Computed values

According to LDA, a Sb-for-W substitution (next to 6 Te) in W2V2S5Te3 (space group P3m1) (1 in 6) has a DOS near EF (about ±0.4 eV) of 0.574 states/eV per atom, a spin polarization near EF of -6.38 %, a total magnetization of the cell of 3.106 μ_B and a highest spin magnetic moment among all atomic sites of 0.471 μ_B. At the r2SCAN level, CrIr2Zn (space group P4/mmm) shows a DOS near EF (about ±0.4 eV) of 0.683 states/eV per atom. At the r2SCAN level, a neutral vacant B site (4-fold site) in VB3 (space group R-3m) (32-atom cell) shows a DOS near EF (about ±0.4 eV) of 0.296 states/eV per atom. At the rev-vdW-DF2 level, an In-for-Sn substitution in cubic inverse perovskite Ba3SnN (1 in 8) shows a DOS near EF (about ±0.4 eV) of 1.133 states/eV per atom. According to r2SCAN, a neutral Se vacancy in Hf5Se4 (space group I4/m) (27-atom cell) has a DOS near EF (about ±0.4 eV) of 0.546 states/eV per atom. At the HSE06 level, a neutral vacant Ta site in VTaO4 (space group I-4m2) (30-atom cell) shows a DOS near EF (about ±0.4 eV) of 0.001 states/eV per atom, a total magnetization of the cell of 5 μ_B and a highest spin magnetic moment among all atomic sites of 1.644 μ_B. At the SCAN level, Co7Pt (space group Fm-3m) shows a DOS near EF (about ±0.4 eV) of 0.718 states/eV per atom, a spin polarization near EF of -62.07 % and a highest spin magnetic moment among all atomic sites of 1.940 μ_B. According to PBEsol, a Ge-for-In substitution in Zr5InPb3 (space group P63/mcm) (1 in 4) has a DOS near EF (about ±0.4 eV) of 0.653 states/eV per atom. At the r²SCAN+D3(BJ)-ATM level, Si substituting for Ga (4-fold site) in SrRh2Ga2 (space group Cmme) (1 in 12) shows a DOS near EF (about ±0.4 eV) of 0.391 states/eV per atom. According to rev-vdW-DF2, Ti3NbGe8 (space group C222) has a DOS near EF (about ±0.4 eV) of 0.342 states/eV per atom. According to HSE12s, an Ag-for-Cu substitution in CaCu2Si (space group P63/mmc) (1 in 16) (remark: doubtful) has a DOS near EF (about ±0.4 eV) of 0.248 states/eV per atom. At the vdW-DF2 level, As substituting for P (4-fold site) in ThCo2P2 (space group P4/nmm) (1 in 12) shows a DOS near EF (about ±0.4 eV) of 0.513 states/eV per atom, a spin polarization near EF of 3.12 %, a total magnetization of the cell of 3.749 μ_B and a highest spin magnetic moment among all atomic sites of 0.752 μ_B. According to r2SCAN, Co3Pd2 (space group P-6m2) has a DOS near EF (about ±0.4 eV) of 0.885 states/eV per atom, a spin polarization near EF of -67.35 % and a highest spin magnetic moment among all atomic sites of 2.216 μ_B. According to HSE06, CaCuIn4 (space group P21/m) has a DOS near EF (about ±0.4 eV) of 0.254 states/eV per atom. According to HSE06, a neutral vacant Sn site (next to 3 Si and 1 Sn) in Sn3GeSi12 (space group Cm) (32-atom cell) has a DOS near EF (about ±0.4 eV) of 0.089 states/eV per atom. According to HSE12s, a Cd-for-Si substitution in Mn5Si3-type Zr5Si3 (space group P63/mcm) (1 in 12) has a DOS near EF (about ±0.4 eV) of 0.412 states/eV per atom. At the HSE06 level, a Pd-for-Bi substitution in Y2BiO2 (space group I4/mmm) (1 in 5) shows a DOS near EF (about ±0.4 eV) of 0.092 states/eV per atom. According to r2SCAN, a Co-for-Pt substitution (site 1 of 3) in Sr2Pt4Zn3Ga (space group C222) (1 in 12) has a DOS near EF (about ±0.4 eV) of 0.377 states/eV per atom. At the r2SCAN level, a Ta-for-Ti substitution in MgTiPd (space group P4/nmm) (1 in 8) shows a DOS near EF (about ±0.4 eV) of 0.531 states/eV per atom. According to r²SCAN+D3(BJ), SnTi2Se6 (space group P-31m) has a DOS near EF (about ±0.4 eV) of 0.262 states/eV per atom, a G_Hill of 19.77 GPa, a Hill Young's modulus EH of 50.25 GPa, an elastic stiffness c11 of 102.6 GPa, an elastic stiffness c12 of 36.20 GPa and an elastic stiffness c13 of 18.03 GPa. At the HSEsol level, a neutral vacant Zr site (site 2 of 2) in Zr2TiRuN4 (space group P21/m) (32-atom cell) shows a DOS near EF (about ±0.4 eV) of 0.154 states/eV per atom. According to BEEF-vdW, an As-for-Sn substitution in Cu4SnSb (space group F-43m) (1 in 4) has a DOS near EF (about ±0.4 eV) of 0.348 states/eV per atom. At the PBEsol level, Ir7Ga (space group Fm-3m) shows a DOS near EF (about ±0.4 eV) of 0.847 states/eV per atom. At the r2SCAN level, TiTaNi2Al4 (space group Pmm2) shows a DOS near EF (about ±0.4 eV) of 0.642 states/eV per atom, a G_Hill of 58.46 GPa, a Hill Young's modulus EH of 155.2 GPa, a Poisson's ratio from the Hill-averaged bulk and shear moduli of 0.327, a polycrystalline longitudinal elastic wave velocity vl of 5.874 km s⁻¹ and a polycrystalline shear wave velocity of 2.976 km s⁻¹. At the r²SCAN+SOC level, ScZr3Zn8 (space group P3m1) shows a DOS near EF (about ±0.4 eV) of 0.870 states/eV per atom. At the PBEsol level, CrMn2Pt (space group P4/mmm) (remark: doubtful) shows a DOS near EF (about ±0.4 eV) of 0.944 states/eV per atom, a spin polarization near EF of -28.77 %, a G_Hill of 137.3 GPa, a Hill Young's modulus EH of 328.0 GPa, an elastic stiffness c11 of 284.4 GPa and an elastic stiffness c12 of 114.1 GPa. At the SOGGA level, a Pd-for-Ag substitution in Sr6AgCu (space group P-31c) (1 in 4) shows a DOS near EF (about ±0.4 eV) of 0.909 states/eV per atom. According to r2SCAN, a Ni-for-Cr substitution in V7Cr (space group I4/mmm) (1 in 4) has a DOS near EF (about ±0.4 eV) of 1.346 states/eV per atom. According to vdW-DF-C09, Ag substituting for Sn in IrSn2 (space group Fm-3m) (1 in 16) has a DOS near EF (about ±0.4 eV) of 0.482 states/eV per atom. At the PBEsol level, a Zn-for-Pd substitution in SrPdAg4 (space group P-6m2) (1 in 6) (remark: doubtful) shows a DOS near EF (about ±0.4 eV) of 0.349 states/eV per atom. At the LAK level, a neutral vacant Ru site (site 2 of 2) in Ti6Ru7Al16 (space group Fm-3m) (29-atom cell) shows a DOS near EF (about ±0.4 eV) of 0.629 states/eV per atom. According to HISS, SrPt5Sb (space group P-1) has a DOS near EF (about ±0.4 eV) of 0.457 states/eV per atom.